Formula; Case; Method; Remark; Zero-point energy change on sublimation [kJ mol⁻¹]
sublimation 1/2 Os2(C5Me5)2H4(s) → OsC10H17(g); molecular crystal, sp. gr. P2/c, Z(primitive) = 2; rev-vdW-DF2; this method missed its lab check on differences between like compounds; -7.3
the sublimation 1/2 Fe2(C4H14NSi2)4(s) → FeC8H28N2Si4(g) (C4H14NSi2 has SMILES C[SiH](C)[N-][SiH](C)C); molecular crystal, space group P-1, 1 formula unit per primitive cell; rev-vdW-DF2; "this method missed its lab check on differences between like compounds; the crystal's bond lengths may be wrong, to judge by measurements"; -9.4
solid Fe(C8H7)(C5H5) (C8H7 has SMILES CC#Cc1ccc[cH-]1); molecular crystal, space group P-1, 4 formula units per primitive cell; rev-vdW-DF2; this method missed its lab check on differences between like compounds; -3.8
solid Cr(C7H8)(C7H5N) (C7H8 has SMILES Cc1ccccc1, C7H5N has SMILES N#Cc1ccccc1); molecular crystal of Pbca symmetry, primitive cell containing 8 formula units; rev-vdW-DF2; this method missed its lab check on differences between like compounds; -3.5